DFT results

We ran HSE06 on a learned potential's paths on Al vacancy hopping in Al5C3N (No. 186) (ion charge: 3, path: the easiest) and found that its migration barrier is 1.66 eV. We ran RPA+ on HSE06's orbitals on O_i migration in BN (hexagonal, doubly negative) (remark: this method missed its lab check) and found that its energy barrier for diffusion within the (0 0 1) plane is 0.39 eV. We ran RPA+ on HSE06's orbitals on C_i migration in HfO2 (polar orthorhombic, net charge +4) (remark: this method missed its lab check) and found that its migration energy Em parallel to [0 0 1] is 0.82 eV. We ran r²SCAN on diffusion of W-site Mg via W vacancies in W (No. 229) (bcc) and found that its energy barrier for three-dimensional migration is 1.93 eV, its maximum E_saddle among steps that move the dopant is 0.68 eV, its Q (diffusion) is 5.38 eV, its vacancy formation energy (VFE) is 3.67 eV and its impurity-vacancy binding energy (positive for attraction) is 0.22 eV. When Bi migration by the vacancy mechanism in rhombohedral Bi2Te3 (R-3m) (charge: 3, path: the easiest) is calculated with r2SCAN+rVV10 on a learned potential's paths, the migration barrier is 1.30 eV. We ran HSE06 on B migration by the interstitial mechanism in AlN (P63mc) (wurtzite, charge +3) and found that its migration energy barrier Em parallel to the (0 0 1) plane is 1.13 eV. We ran r2SCAN+rVV10 on a learned potential's paths on Te migration by the vacancy mechanism in 1T-TiTe2 (P-3m1) (path: the easiest) and found that its migration barrier is 1.03 eV. When Br_i migration in ordered Hf0.5Zr0.5O2 (No. 7) (ordered ferroelectric, singly positive) is calculated with HSE06, the E_mig along [0 0 1] is 1.29 eV. We ran RPA+ on HSE06's orbitals on diffusion of O-site S via O vacancies in La2O3 (hexagonal, doubly positive) (remark: this method missed its lab check) and found that its energy barrier for diffusion within the (0 0 1) plane is 1.73 eV. We ran HSE06 on Br_i migration in GaAs (No. 216) (zinc-blende, singly negative) and found that its energy barrier for three-dimensional migration is 0.84 eV. When Ca_i migration in SiC (4H, doubly positive) is calculated with HSE06 (remark: this method missed its lab check), the energy barrier for diffusion within the (0 0 1) plane is 2.74 eV. When K migration by the vacancy mechanism in K2S (antifluorite, charge -1) is calculated with HSE06 (remark: not checked against measurements), the hopping barrier ΔEm for the shortest site-to-site jump (3.70 Å) is 0.28 eV. When Al migration by the interstitial mechanism in ZnS (zinc-blende, charge +3) is calculated with RPA+ on r2SCAN's orbitals (remark: In r2SCAN a form with the displaced host atom further from the guest, or the host further rearranged, lies up to 0.3 eV below the lowest compact form; this method missed its lab check), the migration barrier in all three dimensions is 1.82 eV. When Sn migration by the interstitial mechanism in SiGe (F-43m) (ordered zinc-blende, charge 0) is calculated with HSE06, the energy barrier for three-dimensional migration is 1.21 eV. We ran r²SCAN on Mn migration by the interstitial mechanism in InGaZnO4 (P2/m) (ordered crystalline, charge +2, unpaired electrons: 5) (remark: In r2SCAN a form with the displaced host atom further from the guest, or the host further rearranged, lies up to 0.4 eV below the lowest compact form) and found that its E_mig along [0 1 0] is 0.65 eV and its two-dimensional migration barrier ΔEm in the (0 0 1) plane (upper limit) is 1.03 eV. We ran RPA+ on HSE06's orbitals on Mg_i migration in GaN (wurtzite, doubly positive) (remark: this method missed its lab check) and found that its migration barrier in all three dimensions is 2.15 eV.